r2SCAN+rVV10 gives the (01-12) surface of (NO)(PF6) [R3] (remark: perhaps lowered by a distortion) a specific surface energy of 0.16 J/m².

DFT (r2SCAN) gives trigonal Ca2Tc6Zn7 intermetallic [P31m] an E_f of -0.08 eV per atom.